CCC on Rh(211) by rev-vdW-DF2 -> minimum adsorbate–surface C–Rh distance 1.92 Å, largest C-C bond length inside the adsorbate 1.42 Å
CHCHCHC adsorbed on the Al/Rh-terminated RhAl(110) surface by rev-vdW-DF2 -> minimum adsorbate–surface C–Rh distance 1.98 Å, minimum adsorbate–surface C–Al distance 2.15 Å, largest C-C bond length inside the adsorbate 1.42 Å, r_max(C–H), adsorbate-internal bonds 1.11 Å